Simulation summary

[DFT-r2SCAN] KRu2As2 in I4/mmm: calculated density = 6.02 g/cc, E_hull (compound itself excluded from the hull) = -68 meV atom⁻¹, cohesive energy (E_coh) = 4.32 eV/atom, D(EF) = 0.49 per eV per atom
[DFT-PBE] GaPO₄ in I4₁/amd: calculated density = 4.66 g/cc, E_hull (compound itself excluded from the hull) = 259 meV atom⁻¹, cohesive energy (E_coh) = 4.95 eV/atom; vs observed: GaPO4 (P3121): density = 3570 kg/m³
[DFT-r2SCAN] Pd3PbBiS2 in R-3m: calculated density = 8.90 g/cc, E_hull (compound itself excluded from the hull) = 25 meV atom⁻¹, D(EF) = 0.36 per eV per atom
[r²SCAN+rVV10] Cu2GaAlSe4 in P2221: calculated density = 5.23 g/cc, E_hull (compound itself excluded from the hull) = 1 meV atom⁻¹, cohesive energy (E_coh) = 3.88 eV/atom
[r²SCAN+rVV10] ScAl₃C₃ in P6₃/mmc: calculated density = 3.33 g/cc, E_hull (compound itself excluded from the hull) = -84 meV atom⁻¹, cohesive energy (E_coh) = 6.02 eV/atom
[DFT-r2SCAN] NaWO3 in Im-3: calculated density = 7.37 g/cc, E_hull (compound itself excluded from the hull) = -2 meV atom⁻¹, cohesive energy (E_coh) = 5.81 eV/atom, D(EF) = 0.21 per eV per atom
[r²SCAN+U] CoSbO₄ in I4₁md, spin polarization neglected: calculated density = 6.64 g/cc
[DFT-r2SCAN] YCoRu₃B₄ in P2₁/m: calculated density = 8.24 g/cc, E_hull (compound itself excluded from the hull) = 16 meV atom⁻¹, cohesive energy (E_coh) = 6.33 eV/atom, D(EF) = 0.09 per eV per atom